Computed values

* a-O-Ta (28.6 at.% Ta, balance O), Fe substitutional on Ta: hybrid DFT (HSE06) (remark: this method failed its lab check; a learned potential made the glass) standard deviation over sites of the 0/-1 transition level above the valence band edge 0.29 eV, standard deviation over sites of the -1/-2 transition level above the valence band edge 0.35 eV, standard deviation over sites of the -2/-3 transition level above the valence band edge 0.53 eV, standard deviation over sites of the 0/-2 transition level above the valence band edge 0.30 eV